CdAlSbTe (#160)
functional: hybrid DFT (HSE06)
computed least direct gap: 1.68 eV

ordered Mg0.5Zn0.5Se (#31)
functional: hybrid DFT (HSE06)
computed least direct gap: 2.89 eV
density: 4.16 g/cm³
energy above competing phases: 12 meV/atom

BaSn3O4 (#190)
functional: r2SCANh
computed least direct gap: 2.71 eV
computed band gap with spin-orbit coupling: 2.70 eV
density: 5.96 g/cm³
energy above competing phases: 49 meV/atom

MgGa2SnN4 (#121)
functional: hybrid DFT (HSE06)
computed least direct gap: 2.44 eV
computed band gap with spin-orbit coupling: 2.43 eV
density: 5.61 g/cm³
energy above competing phases: 46 meV/atom

Cu2GaBS4 (#82)
functional: r2SCANh
computed least direct gap: 2.91 eV
computed band gap with spin-orbit coupling: 2.91 eV
density: 4.29 g/cm³
energy above competing phases: 9 meV/atom

NiSnF4 (#2)
functional: r2SCAN+U
computed least direct gap: 3.57 eV
computed band gap with spin-orbit coupling: 3.51 eV

α-BeCl2 (Ibam)
functional: HSE06+D3
computed least direct gap: 8.11 eV
density: 2.04 g/cm³
energy above competing phases: 13 meV/atom
measured: density 1.9 g/cm³ (orthorhombic, 298 K)

ScInSe2 (#166)
functional: hybrid DFT (HSE06)
computed least direct gap: 1.52 eV

SiSe2 (#14)
functional: hybrid DFT (HSE06)
computed least direct gap: 3.09 eV

La(CN2)Cl (#11)
functional: r2SCANh
computed least direct gap: 4.92 eV
computed band gap with spin-orbit coupling: 4.53 eV
density: 4.44 g/cm³
energy above competing phases: -49 meV/atom

Sr3Ga3N5 (#2)
functional: hybrid DFT (HSE06)
computed least direct gap: 2.55 eV
computed band gap with spin-orbit coupling: 2.55 eV

MnVO4 (Cmcm)
functional: hybrid DFT (HSE06)
computed least direct gap: 2.96 eV
density: 4.00 g/cm³
energy above competing phases: 9 meV/atom

Ca3Sn2O7 (#36)
functional: hybrid DFT (HSE06)
computed least direct gap: 4.48 eV
computed band gap with spin-orbit coupling: 4.45 eV

Al2Te4O11 (#14)
functional: hybrid DFT (HSE06)
computed least direct gap: 4.17 eV
computed band gap with spin-orbit coupling: 4.01 eV
density: 5.02 g/cm³
energy above competing phases: 0 meV/atom

LuAl3C3 (P63/mmc)
functional: hybrid DFT (HSE06)
computed least direct gap: 2.01 eV

IrN2 (P21/c)
functional: DFT (r2SCAN)
computed least direct gap: 1.05 eV

Cd6PdO8 (#225)
functional: hybrid DFT (HSE06)
computed least direct gap: 1.52 eV

Sc3Al5O12 (#230)
functional: hybrid DFT (HSE06)
computed least direct gap: 5.87 eV

ThTa2O7 (#12)
functional: hybrid DFT (HSE06)
computed least direct gap: 4.27 eV
computed band gap with spin-orbit coupling: 4.26 eV
density: 9.43 g/cm³
energy above competing phases: -15 meV/atom

Ca7SiN6 (#60)
functional: hybrid DFT (HSE06)
computed least direct gap: 2.88 eV

TaI2Br2 (#71)
functional: HSE06+D3
computed least direct gap: 1.80 eV
density: 6.39 g/cm³
energy above competing phases: -27 meV/atom

Li5YS4 (#10)
functional: hybrid DFT (HSE06)
computed least direct gap: 3.48 eV

Ba3W2O9 (#15)
functional: hybrid DFT (HSE06)
computed least direct gap: 4.46 eV
computed band gap with spin-orbit coupling: 4.39 eV
density: 7.66 g/cm³
energy above competing phases: 19 meV/atom

Be2Ge2SbP3 (#5)
functional: hybrid DFT (HSE06)
computed least direct gap: 1.41 eV